Crystal, System, Functional, Remark, Result
otherwise clean Si(001)-2×1 with rebonded SB steps, "reaction SiCl3* → SiCl2* + Cl* (decomposition of an adsorbed fragment; the group's Cl moves to a surface Si atom that is two bonds from its site, and its Si atom bonds to a surface Si atom that is bonded to its site) at two neighbouring rebonded atoms at a step's foot (Si-SiCl3 and Si-Cl), 4.73 nm² cell", transition-state theory on HSE06-D3(BJ)//r2SCAN+rVV10, "r2SCAN+rVV10 missed its lab check on barriers; a bare dimer is flat rather than buckled in some state; its electronic state is in doubt; the steps were kept buckled, though a level form with spins is lower in some methods", common logarithm of the reaction rate constant over the barrier (s⁻¹) at T = 400 °C 7.0; common logarithm of the reaction rate constant over the barrier (s⁻¹) at T = 600 °C 8.4; common logarithm of the reaction rate constant over the barrier (s⁻¹) at T = 800 °C 9.3; common logarithm of the reaction rate constant over the barrier (s⁻¹) at T = 1000 °C 9.9
"OH-terminated α-cristobalite SiO₂(101), 4.9 single SiOH/nm²", "reaction O-WCl4* + N2H4 → O-WCl3(NHNH2)* + HCl (co-reactant's ligand exchange; following O-H* + WCl5 → O-WCl4* + HCl; the grafted W is bonded to one O and one OH of the surface), lateral cell area of 1.63 nm²", transition-state theory on rev-vdW-DF2//r2SCAN+rVV10, r2SCAN+rVV10 missed its lab check on barriers; the products lie above the transition state; the saddle may be that of another motion, "log10 of the surface reaction rate constant in s⁻¹, starting from the adsorbed state, at 100 °C -2.8; log10 of the surface reaction rate constant in s⁻¹, starting from the adsorbed state, at 200 °C 0.5; log10 of the surface reaction rate constant in s⁻¹, starting from the adsorbed state, at 300 °C 2.7; log10 of the surface reaction rate constant in s⁻¹, starting from the adsorbed state, at 400 °C 4.2"
"amorphous Si₂N₂O with 1.7 × 10¹⁴ NH₂/cm², 3.4 × 10¹⁴ OH/cm² and 3.4 × 10¹⁴ NH/cm²", "etch step (*NH)2(*O)SiF + HF(g) + NH3(g) → (*NH)(*O)SiF2 + *NH2 + NH3(g) (HF breaking the Si-N back bond, with NH3 as the proton's relay), at the Si initially coordinated to one F (1.59 Å), one O (1.64 Å) and two N (1.69, 1.71 Å), cleavage of its 1.71 Å bond, 1.18 nm² surface cell", transition-state theory on HSE06-D3(BJ)//r2SCAN+rVV10, "r2SCAN+rVV10 missed its lab check on barriers; a higher saddle may lie on the way; a proton is already shared or passed in the adsorbed state; its edge-sharing tetrahedra may be unusually reactive; one patch of a glass that a learned potential made; one site of one small amorphous model; the surface is metastable, as it has a lower form", "log10 k (k in s⁻¹, reaction from the adsorbed state, 25 °C) -0.6; log10 k (k in s⁻¹, reaction from the adsorbed state, 250 °C) 4.8; log10 k (k in s⁻¹, reaction from the adsorbed state, 600 °C) 7.6"
(0001) facet of LaF₃, "ligand transfer F* + NbCl5 → Cl* + NbFCl4, which hands Cl to a top La atom (originally bonded to 9 F), A = 1.33 nm² per surface cell", transition-state theory on ωB97M-V//r2SCAN+rVV10, r2SCAN+rVV10 missed its lab check on barriers; a higher saddle may lie on the way; a lower path may exist; the products lie above the transition state, "log10 of the surface reaction rate constant in s⁻¹ at 150 °C, from the adsorbed state 1.4; log10 of the surface reaction rate constant in s⁻¹ at 250 °C, from the adsorbed state 3.4; log10 of the surface reaction rate constant in s⁻¹ at 350 °C, from the adsorbed state 4.7"